Simulation summary

Crystal & Space group & Method & Result \\
\hline
Sr₂Pt₄Ge₃Sb & P4̄m2, no. 115 & r²SCAN & unscreened intraband plasma energy 4.53 eV; minimum Drude plasma frequency over polarization directions 2.45 eV; ħω of the lowest plasmon 14.24 eV; plasmonic figure of merit −ε′/ε″ at 633 nm 0.52; solar absorptance of an opaque sample 39 %; light transmittance τv of a 10 nm layer 33 % \\
Cr₂TaO₆ (chromium tantalum oxide) & P3̄1m, no. 162 & r²SCAN+U & unscreened intraband plasma energy 1.58 eV; minimum Drude plasma frequency over polarization directions 1.45 eV; ħω of the lowest plasmon 1.11 eV; above-plasmon transparency window width 0.83 eV; solar absorptance of an opaque sample 80 %; light transmittance τv of a 10 nm layer 81 % \\
intermetallic MnFeIrGa & F4̄3m, no. 216 & r²SCAN & unscreened intraband plasma energy 3.61 eV; ħω of the lowest plasmon 17.14 eV; solar absorptance of an opaque sample 44 %; light transmittance τv of a 10 nm layer 22 %; mean imaginary part of the interband dielectric function from 800 to 2500 nm 34 \\
Co2PtS4 & Fd-3m & r²SCAN & unscreened intraband plasma energy 3.32 eV; solar absorptance of an opaque sample 50 %; light transmittance τv of a 10 nm layer 24 %; mean imaginary part of the interband dielectric function from 800 to 2500 nm 14 \\